With r2SCAN meta-GGA, we obtain for the (110) surface of Sr3Pt4Al4 (I-43m) (ending in Pt over Al) a WF of 4.16 eV.
Calculations on the (010) surface of BaPdSi2 (Pmmn) (ending in Si over BaPd) with r2SCAN meta-GGA yield a WF of 3.76 eV.
With r2SCAN meta-GGA, we obtain for the (0001) surface of β-V2N (P-31m) (ending in N over 3 V) a WF of 5.18 eV.
With r2SCAN meta-GGA, we obtain for the Fe7Si (001) surface (I4/mmm) (top layer FeSi, then 2 Fe) a WF of 3.82 eV.
With r2SCAN meta-GGA, we obtain for the Zr3Cr2Ga6 (011) surface (Pmmn) (top layer 2 Cr, then Ga) a WF of 4.06 eV.
With r2SCAN meta-GGA, we obtain for the Zr5Sn3B (10-10) surface (P6_3/mcm) (top layer Sn, then Zr) a WF of 4.33 eV.
Calculations on the Ba3Au2 (0001) surface (R-3) (top layer Ba, then 3 Ba) with r2SCAN meta-GGA yield a WF of 2.37 eV.
Calculations on the (101) surface of Ni2GeSi (Pmn21) (ending in Ge over Ni) with r2SCAN meta-GGA yield a WF of 4.76 eV.
With r2SCAN meta-GGA, we obtain for the Pd2AuBi (110) surface (Fm-3m) (top layer Pd2AuBi, then Pd2AuBi) a WF of 4.64 eV.
With r2SCAN meta-GGA, we obtain for the HfFe6Ga6 (011) surface (Immm) (top layer 2 Fe, then 2 Ga) a WF of 4.03 eV.
Calculations on the Pt2HfSi (001) surface (Cmcm) (top layer HfSi, then Pt) with r2SCAN meta-GGA yield a WF of 4.18 eV.
Calculations on the TbZn (111) surface (Pm-3m) (top layer half a layer of Zn, then Tb) with r2SCAN meta-GGA yield a WF of 3.20 eV.
With r2SCAN+rVV10, we obtain for the La2InBi5 (110) surface (Cmmm) (top layer La, then Bi) a WF of 3.31 eV.
Calculations on the GeV4Se8 (001) surface (I-4m2) (top layer 4 Se, then 2 V) with r2SCAN meta-GGA yield a WF of 5.20 eV.
Calculations on the Cu2Ru3O8 (310) surface (C2/m) (top layer O, then RuO) with r2SCAN meta-GGA yield a WF of 5.63 eV.
With r2SCAN meta-GGA, we obtain for the Ca5Zn3 (101) surface (I4/mcm) (top layer Ca, then Zn) a WF of 2.82 eV.